DFT results

crystal; space group; theory; formation energy from the elements [eV/atom]
Au₂CuSn₃; #164; MACE-MPA-0 (machine-learned potential); -0.1